First-principles data

Calculations on Au₈Ag₃ in #12 (+3% biaxial strain in the (001) plane, other dimensions held) with r2SCAN+SOC yield a density of states within about 0.4 eV of the Fermi level of 0.271 states/eV per atom. With PET-OMat-S (machine-learned potential), we obtain for tetragonal caesium superoxide (+1.2% biaxial strain in the (001) plane) a lowest optical phonon at the zone centre (negative if imaginary) of 92.42 cm⁻¹. With HSE06, we obtain for Sr2W3O8 in C2/m (-1.2% biaxial strain in the (010) plane) a theoretical band gap of 0.00 eV. With r2SCAN, we obtain for MgTe in Fm-3m (+1% uniaxial strain along [001]) a median energy of the optical transitions of 4.872 eV. Calculations on alpha-MgH2 in P42/mnm with PBE0 yield a theoretical band gap of 5.60 eV. Calculations on ZrTaMo₂S₈ in #25 with GFN1-xTB (tight binding) (remark: doubtful: it relaxed to a cell whose proportions differ from the given one's by over 8%) yield a density of states within about 0.4 eV of the Fermi level of 0.592 states/eV per atom. With LDA, we obtain for C₆H₆IN in #11 a theoretical band gap of 3.43 eV. Calculations on Mg2ZnAs2 in Ibam with HSE06 (remark: doubtful: it includes the strain energy of another functional's geometry) yield a formation energy of -0.52 eV/atom. Calculations on VMoSiGe₃ in #8 with r2SCAN yield a volume of 14.3 Å³/atom. Calculations on Pd₃Pt₂Fe₃ in #166 with r2SCAN (remark: not the ground state) yield a magnetic moment of 1.40 μB/atom. Calculations on BaLiBi in #194 (+3.6% shear strain between [0001] and [1-100]) with HSE06 (remark: doubtful) yield an electron effective mass of 0.34 m_e. Calculations on FePt₄Zn in #123 (-3% biaxial strain in the (001) plane) with PBEsol yield a lattice constant a of 2.663 Å, a lattice constant c of 11.66 Å, a density of 18.11 g/cm³, a mean distance to the nearest neighbour of 2.643 Å, a shortest distance from Zn to its first shell of neighbours of 2.663 Å and a longest distance from Zn to its first shell of neighbours of 2.663 Å. Calculations on Ba₃Ga₂Ge₂ in #71 with PBEsol yield a density of states within about 0.2 eV of the Fermi level of 0.452 states/eV per atom. Calculations on Ti2V2Cu3 in P3m1 with r2SCAN yield a volume of 13.4 Å³/atom. With EAM (force field), we obtain for FePtPd₃Cu₃ in #25 a volume of 13.2 Å³/atom. With HISS, we obtain for MoCoPt₂ in #25 (spins parallel) a magnetic moment of 0.62 μB/atom. Calculations on PbHfS₃ in #62 with r2SCAN yield a theoretical band gap of 1.31 eV. Calculations on LaNi2S4 in I41/a (spins ferromagnetic) with r2SCAN yield a volume of 19.4 Å³/atom. With r2SCAN+D3(BJ), we obtain for C6H16Al2Cl4N2 in P-1 (at 1 GPa) a lowest optical phonon at the zone centre (negative if imaginary) of 55.12 cm⁻¹. Calculations on SrBi₂O₄ in #12 (at 3 GPa) with mTASK yield a theoretical band gap of 3.73 eV. With LDA+SOC, we obtain for Ir₃Rh₃Pt₂Al₈ in #42 (Fmm2 order with 57% unlike pairs) a density of states within about 0.4 eV of the Fermi level of 0.282 states/eV per atom. With DD-r2SCANH+SOC, we obtain for CsHN₂MoO₉ in #14 a theoretical band gap of 7.75 eV. Calculations on Ti₅WMn₄ in #123 (at 4 GPa) with r2SCAN+SOC yield a volume of 13.3 Å³/atom. Calculations on CoNiGeSi in #6 (-0.5% biaxial strain in the (001) plane) with r2SCAN yield a lattice constant a of 5.137 Å, a lattice constant b of 3.268 Å, a lattice constant c of 5.865 Å, a density of 7.364 g/cm³, a mean distance to the nearest neighbour of 2.280 Å and a shortest distance from Si to its first shell of neighbours of 2.238 Å.